DFT results

PW91 predicts that the (010) surface of NbV [Cmmm] (18.6 Å film) (remark: doubtful: it includes the strain energy of another functional's geometry) has a surface energy of 2.04 J/m2. PBE+D3 predicts that a (010)-oriented surface of GeSiN2O [Cm] (thickness t = 4.5 Å) (remark: doubtful: it includes the strain energy of another functional's geometry) has a surface energy of 2.09 J/m2. DFT-LDA gives the (100) surface of PrFe2GaSb [I4mm] (4.1 Å film) (remark: doubtful) a surface energy of 1.42 J/m2. MACE-MPA-0 (machine-learned potential) gives the (100) surface of α-cristobalite-like CO2 [P41212] (8.0 Å film) a surface energy of -0.05 J/m2. DFT (PBEsol) gives a (101)-oriented surface of ThCr2Si2-type BaRh2As2 [I4/mmm] (thickness t = 7.7 Å) a surface energy of 0.88 J/m2. DFT (PBEsol) gives a (100)-oriented surface of Si3C2Ge [I-4m2] (thickness t = 9.8 Å) (remark: doubtful: the k-mesh, or the interpolation on it, may be too coarse) a surface energy of 1.13 J/m2. MACE-MPA-0 (machine-learned potential) predicts that a (110)-oriented surface of BC2N [P222_1] (thickness t = 7.7 Å) has a surface energy of 1.86 J/m2. BLYP predicts that the (110) surface of GaAlN2 [P4/mmm] (18.6 Å film) (remark: doubtful: it includes the strain energy of another functional's geometry) has a surface energy of 0.51 J/m2. DFT (PBEsol) predicts that a (10-10)-oriented surface of Ge3C [P6_3mc] (thickness t = 9.3 Å) (remark: doubtful: the reference from which the result counts may be unsound) has a surface energy of 0.55 J/m2. DFT (PBEsol) gives a (100)-oriented surface of CuIn2PS2 [I-4m2] (thickness t = 6.0 Å) a surface energy of 0.65 J/m2. DFT (PBEsol) gives a (010)-oriented surface of Ta2NbTe6 [C2/m] (thickness t = 7.2 Å) a surface energy of 0.74 J/m2. DFT (PBE) gives a (001)-oriented surface of rock-salt yttrium nitride (thickness t = 12.3 Å) a surface energy of 0.99 J/m2. MACE-MPA-0 (machine-learned potential) gives the (100) surface of LiSc [P4/nmm] (9.6 Å film) a surface energy of 0.87 J/m2. DFT (PBE) predicts that a (10-10)-oriented surface of hcp strontium (thickness t = 14.5 Å) (remark: doubtful: it includes the strain energy of another functional's geometry) has a surface energy of 0.37 J/m2. SevenNet-l3i5 (machine-learned potential) gives a (11-20)-oriented surface of NbVC [P3m1] (thickness t = 4.5 Å) a surface energy of 2.79 J/m2. DFT (PBE) gives a (110)-oriented surface of AuCuCd2Pb2 [F222] (thickness t = 4.8 Å) a surface energy of 0.50 J/m2. DFT (PBEsol) gives a (110)-oriented surface of RhPtAl2 [P4/mmm] (thickness t = 11.0 Å) (remark: doubtful: it includes the strain energy of another functional's geometry) a surface energy of 1.43 J/m2. DFT-LDA predicts that a (10-11)-oriented surface of As3P [R-3m] (thickness t = 21.7 Å) (remark: doubtful: it includes the strain energy of another functional's geometry) has a surface energy of 0.46 J/m2. DFT (PBE) gives the (001) surface of Na4IrO4 [I4/m] (4.8 Å film) a surface energy of 0.41 J/m2. RPBE predicts that a (010)-oriented surface of zirconium titanate [P2/c] (thickness t = 11.0 Å) (remark: doubtful: it includes the strain energy of another functional's geometry) has a surface energy of 1.24 J/m2. DFT (PBEsol) gives a (0001)-oriented surface of RuCo2 [P-3m1] (thickness t = 18.3 Å) (remark: not the ground state) a surface energy of 2.70 J/m2. PET-OMat-S (machine-learned potential) gives a (110)-oriented surface of Y2PtZn [P4/mmm] (thickness t = 7.5 Å) a surface energy of 0.97 J/m2. r2SCAN meta-GGA predicts that a (11-20)-oriented surface of InGaBP3 [P3m1] (thickness t = 7.5 Å) (remark: doubtful: it includes the strain energy of another functional's geometry) has a surface energy of 0.40 J/m2. PET-OMat-S (machine-learned potential) predicts that the (010) surface of AuAlAsBr [Cc] (22.8 Å film) has a surface energy of 0.22 J/m2.